crystal; symmetry; system; theory; ionization potential [eV]
CdGePAs; #160; (11-20) slab, film 10.2 angstroms in thickness; PBE; 4.81